Crystal; System; Method; Remark; Solute segregation energy from the preferred site in bulk copper (negative for binding) [eV]
Zr diffusion along the coincident-site Cu(111)/TaN(0001) heterointerface (N-terminated, WC-type TaN); matched at 4:3 surface cells, rotated by 30°, TaN strained by -0.6% and -0.6%; r2SCAN; "this method missed its lab check; an idealized interface"; -3.20